Computed values

Crystal	Symmetry	System	Theory	Atomic volume [Å³/atom]
AlAsGaSb	Pmm2, #25	-	MACE-MPA-0 (machine-learned potential)	26.5
PtRh$_{6}$	C2/m, #12	under uniaxial strain of +1.6% in the [010] direction	HSE06	13.8
AgO$_{2}$Y	P6$_{3}$/mmc, #194	-	SevenNet-l3i5+D3(BJ) (machine-learned potential)	16.7
C10H12Cl2AgN4O2	P-1	at 3 GPa	HSE06+D3(BJ)	9.1